formula; system; theory; remark; result
BP (F-43m) with a substitutional silicon concentration of 2.7×10²¹ cm⁻³ (6.25% of the boron sublattice); neutral dopants on a regular lattice, r2SCAN cell of the dopant-free crystal, SOC off; LAK on r²SCAN geometries; "the same calculation in HSE06 missed its lab check; the Fermi level is uncertain"; Fermi level above the valence band edge 2.101 eV
cubic ZnS (F-43m) with Br on 6.25% of the S sites (1.6×10²¹ cm⁻³); periodic array of neutral dopants, at the undoped r2SCAN lattice, no spin-orbit coupling; r2SCAN meta-GGA; "the same calculation in HSE06 missed its lab check; the Fermi level is uncertain; the sampled k-points may miss some valleys"; "Fermi level above the valence band edge 3.858 eV; rise of the absorption edge 1.298 eV"
InGaZnO4 (R3m) with Ge on 11.1% of the Zn sites (1.4×10²¹ cm⁻³); crystal with Ga and Zn in separate layers, periodic array of neutral dopants, at the undoped r2SCAN lattice, site symmetry m, no spin-orbit coupling; r2SCAN meta-GGA; the same calculation in HSE06 missed its lab check; "Fermi level above the valence band edge 3.591 eV; rise of the absorption edge 1.849 eV; optical effective mass of the electrons 0.611 m_e; unscreened plasma energy 2.48 eV"
O-site-doped In2O3 (Ia-3) with [I]/([I] + [O]) = 1.04% (4.8×10²⁰ cm⁻³); neutral dopants on a regular lattice, r2SCAN cell of the dopant-free crystal, SOC off; TASK on r²SCAN geometries; the same calculation in HSE06 missed its lab check; "Fermi level above the valence band edge 3.419 eV; rise of the absorption edge 0.763 eV; optical effective mass of the electrons 0.346 m_e; unscreened plasma energy 1.38 eV"
C-doped InN (P63mc, 2.78% of In sites substituted, 8.9×10²⁰ cm⁻³); periodic neutral dopants, r2SCAN lattice of the undoped material, dopant site symmetry m, SOC not included; HSE06 on r²SCAN geometries; this method missed its lab check; "Fermi level above the valence band edge 2.015 eV; rise of the absorption edge 1.525 eV; optical effective mass of the electrons 0.427 m_e; unscreened plasma energy 1.70 eV"
CdTe (F-43m) with Al on 6.25% of the Cd sites (9.0×10²⁰ cm⁻³); periodic array of neutral dopants, at the undoped r2SCAN+rVV10 lattice, no spin-orbit coupling; LAK on r²SCAN geometries; "the same calculation in HSE06 missed its lab check; the sampled k-points may miss some valleys"; "Fermi level above the valence band edge 2.437 eV; rise of the absorption edge 1.138 eV; optical effective mass of the electrons 0.371 m_e; unscreened plasma energy 1.83 eV"
selenium-doped cubic BN (space group F-43m), 6.25% N-site substitution, 5.3×10²¹ cm⁻³; neutral dopants on a regular lattice, r2SCAN cell of the dopant-free crystal, SOC off; TASK on r²SCAN geometries; "the same calculation in HSE06 missed its lab check; the Fermi level is uncertain"; Fermi level above the valence band edge 5.651 eV
GaP (F-43m) with a substitutional sulfur concentration of 1.5×10²¹ cm⁻³ (6.25% of the phosphorus sublattice); neutral dopants on a regular lattice, r2SCAN cell of the dopant-free crystal, SOC off; TASK on r²SCAN geometries; "the same calculation in HSE06 missed its lab check; the sampled k-points may miss some valleys"; "Fermi level above the valence band edge 2.693 eV; optical effective mass of the electrons 0.406 m_e; unscreened plasma energy 2.29 eV"
ZnO (P63mc) with As on 2.78% of the Zn sites (1.2×10²¹ cm⁻³); periodic array of neutral dopants, at the undoped r2SCAN lattice, site symmetry m, no spin-orbit coupling; r2SCAN meta-GGA; "the same calculation in HSE06 missed its lab check; another form is close in energy, and other methods may prefer it"; "Fermi level above the valence band edge 2.487 eV; rise of the absorption edge 1.392 eV; optical effective mass of the electrons 0.512 m_e; unscreened plasma energy 1.78 eV"
BP (F-43m) with Sn on 1.56% of the B sites (6.7×10²⁰ cm⁻³); periodic array of neutral dopants, at the undoped r2SCAN lattice, no spin-orbit coupling; r2SCAN meta-GGA; the same calculation in HSE06 missed its lab check; "Fermi level above the valence band edge 1.511 eV; optical effective mass of the electrons 0.379 m_e; unscreened plasma energy 1.56 eV"
hexagonal ZnO (P63mc) with P substituting for 2.78% of the Zn atoms (1.2×10²¹ cm⁻³); periodic neutral dopants, r2SCAN lattice of the undoped material, dopant site symmetry m, SOC not included; LAK on r²SCAN geometries; "the same calculation in HSE06 missed its lab check; another form is close in energy, and other methods may prefer it"; "Fermi level above the valence band edge 2.665 eV; rise of the absorption edge 1.338 eV; optical effective mass of the electrons 0.511 m_e; unscreened plasma energy 1.78 eV"
tantalum-doped cubic SrTiO3 (space group Pm-3m), 12.5% Ti-site substitution, 2.1×10²¹ cm⁻³; neutral dopants on a regular lattice, r2SCAN cell of the dopant-free crystal, SOC off; HSE06 on r²SCAN geometries; "this method missed its lab check; forms that distort the whole host were lower"; "Fermi level above the valence band edge 3.767 eV; optical effective mass of the electrons 0.681 m_e; unscreened plasma energy 2.06 eV"